DFT results

CsSrBr3 [P4/mbm]; r²SCAN+rVV10; volume 40.0 Å³/atom
CsGaO2 [I-42d]; DFT (r2SCAN); volume 17.8 Å³/atom
VMnOs4Ge2 [P4/mmm]; DFT (r2SCAN); volume 13.6 Å³/atom
KTiCl3 [P6_3/mmc]; rev-vdW-DF2; volume 23.8 Å³/atom
Li4Ag2Sb4S9 [C2/m]; DFT (r2SCAN); volume 22.9 Å³/atom
LiMgF3 [R3c]; DFT (r2SCAN); volume 9.9 Å³/atom
Li2ZnHfO4 [I-4m2]; PBE0; volume 9.9 Å³/atom
sodium tetraselenophosphate [P-43m]; HSEsol; volume 44.3 Å³/atom